Calculated properties

Crystal, System, Theory, Remark, Result
unpassivated silicon (100) in the p(2×2) tilted-dimer structure, "Al atom (in C2H6Al; bonded to 2 C, and to 2 Si of the surface) of reacted AlMe3 (split into C2H6Al (on Si) and CH3 (on Si)), coverage 0.85 per nm²", r²SCAN on r²SCAN+rVV10 geometries, other products may be lower, "ground-state q_Bader(Al) 2.11 e; Bader charge on Al in the core-hole state, including the charge of the hole 1.45 e; adsorbate's uptake of Bader electrons in response to core ionisation (overstates the charge transfer) 1.16"
"B2H6 on NH2/NH-covered amorphous Si3N4 (4.3 and 4.3 per nm², respectively)", "coverage 0.86 per nm², reacted: 1 of its B on 1 N, rearranged, and in the adsorbate 1 B-H bond opened", r²SCAN+rVV10, "not checked against measurements; one small patch, and a learned potential made the glass; the surface is metastable, as it has a lower form; other products may be lower", reactive adsorption energy from the gas (negative if exothermic) -0.99 eV
amorphous SiO2 surface bearing 4.1 OH groups per nm², "reaction O-[C5H13O2Si]* + HfI4 → O-HfI3* + [C5H13O2Si]I at a full inhibitor layer of trimethoxy(propyl)silane (bound by Si(nPr)(OMe)3 + H* → SiC5H13O2* + CH4O; 2.8 per nm²), 1.45 nm² cell, gas at 10 Pa", transition-state theory on ωB97M-V//r²SCAN+rVV10, not checked against measurements; a higher saddle may lie on the way; an unconfirmed saddle; one patch of a glass that a learned potential made; the slab has a lower form; with estimated vibrations, "lg(k/s⁻¹) for the reaction starting from the adsorbed state, 250 °C -10.5"
removal of one chlorine atom from an isolated TiHCl3 molecule to leave TiHCl2, -, r²SCAN-D4//ωB97X-D3(BJ), not checked against measurements, ΔE_diss(0 K) 4.46 eV
gas-phase dissociation Ru(allyl)2(cod)⁺ → Ru(allyl)(cod) + allyl⁺, "cod: 1,5-cyclooctadiene", ωB97M-V//ωB97X-D3(BJ), not checked against measurements, dissociation energy D_0 3.67 eV
elementary step Ti(CH3)2* → Ti(CH2)(CH3)* + H* over the silicon-terminated (021) facet of C49-phase TiSi2 (axis convention a < c < b), -, RPBE//rev-vdW-DF2, "a bond is so stretched that an adsorbate may be little more than its pieces; the barrier may be far too high, as the path may not begin at the reactant's lowest pose", E_a from the adsorbed reactant 0.82 eV
gas-phase dissociative ionization e⁻ + Pt(CO)2(CNMe) → Pt(CO)(CNMe) + CO⁺ + 2 e⁻, CNMe: methyl isocyanide, ωB97M-V//ωB97X-D3(BJ), not checked against measurements, reaction threshold energy from thermochemistry at 0 K 15.01 eV
Mn at the (11-22)[1-100] symmetric tilt grain boundary of hcp Ru, "substituting on the most open Ru site, one solute atom per 0.95 nm²", r²SCAN, this method missed its lab check, E_seg relative to a substitutional site in bulk Ru (negative if bound) -0.18 eV
a free-standing (001) film of 12 cation layers cut from polar orthorhombic (Pca21) ZrO2, "polar axis c, with 1 × (F⁻ added on the positive face and O replaced by F on the negative face) per 27 Å² cell", PBEsol on r²SCAN+rVV10 geometries, "not checked against measurements; rough, as the bare film leaves this phase", "reaction energy per pair of surface charges added to the bare film, consuming HF and releasing H2O (negative = favorable) -1.697 eV"
adsorbed iron cluster of 6 atoms on clean TiN(100), "lowest form found, unreacted with the surface", r²SCAN+rVV10, this method missed its lab check, "cluster binding energy per atom vs. separated adatoms on the surface (positive = bound) 0.91 eV; energy to remove one atom from the cluster as an isolated adatom 0.96 eV; energy per atom relative to the bulk metal 1.38 eV; cluster binding energy per atom with respect to atoms in vacuum (> 0 if bound) 3.50 eV; fragmentation energy, N → 4 + 2 atoms, both fragments adsorbed 1.68 eV; fragmentation energy, N → 3 + 3 atoms, both fragments adsorbed 2.59 eV"
cleavage of the Si–N bond in the silicon nitride model cluster Si(OH)3-N(SiH3)2 by aqueous OH⁻ in the presence of N(CH3)4⁺, "3 further explicit waters, etchant at 1 mol/L, its parts already together, associative path", LC-ωPBE-D3(BJ)/SMD//B3LYP-D4, this method missed its lab check, "G_rel of the reactant complex (RC) at 25 °C, with the infinitely separated reactants set to zero -16.9 kJ mol⁻¹; Gibbs free energy of the first transition state (Si-O bond formation) relative to the separated reactants at 25 °C 41.6 kJ mol⁻¹; relative Gibbs energy of the intermediate adduct (25 °C, separated reactants taken as zero) 4.4 kJ mol⁻¹; free-energy change from the separated reactants to the second transition state (Si–N bond scission accompanied by hydrogen transfer) at 25 °C 50.8 kJ mol⁻¹; free energy of the product complex with respect to the isolated reactants at 25 °C -42.6 kJ mol⁻¹"
sinoite (disilicon dinitride oxide), "bismuth on the silicon site, in the growth that favours it most, with chemical potentials relative to the elements of 0 eV for Bi and -1.69 eV for Si", r²SCAN with HSE06 band edges + a polaron self-interaction correction, not converged with the cell's size; not checked against measurements, E_form at the VBM (q = 0) 6.29 eV
fifth transition state in the aqueous cleavage of the Si-N bond of Si(NH2)3-NHSi(OH)3 (a cluster model of silicon nitride) by HF with H3O⁺, "3 further explicit waters, etchant at 1 mol/L, its parts already together, associative path; at this point: 2 H transfers", B3LYP-D4/C-PCM, -, r(Si–N_leaving) 1.976 Å; magnitude of the imaginary frequency ν‡ 850 1/cm
aqueous [ZrCl5(H2O)]⁻ ion, "octahedral, singlet", ωB97M-V/SMD//B3LYP-D4 with 12 explicit outer waters, -, sum of IAO charges on the outer-shell water molecules 0.05 e
Al2O3 layer on the (0001) surface of Al0.25Ga0.75N, added F atom (bonded to 3 Al at 1.75 to 2.07 Å; 1.1 Å into the amorphous Al2O3 from the interface at the N face (000-1) of Al0.25Ga0.75N) at an O vacancy with added 2 F (charge 0; 1.2 Å into the amorphous Al2O3 from the interface at the N face (000-1) of Al0.25Ga0.75N) in a stack, r²SCAN ΔSCF on HSE06 geometries, atoms' shifts narrowly missed their lab check; one small model of the interface; the glass has partly ordered, "energy separation between the F 1s core level and the Al0.25Ga0.75N VBM, after calibration to one experimental XPS peak 685.45 eV"
"MeSH adsorbed on Si0.5Ge0.5(100)-(2×1), with one H on each dimer atom", "coverage 0.82 per nm², intact", r²SCAN+rVV10, one random arrangement of the alloy, surface deformation energy 0.00 eV; molecular deformation energy on adsorption 0.00 eV; adsorbate-surface interaction energy E_int at the adsorbed geometry -0.23 eV; nonlocal dispersion contribution to the adsorption energy -0.17 eV; zero-point vibrational energy difference upon adsorption 0.02 eV; highest harmonic vibrational frequency of the adsorbate 3130 1/cm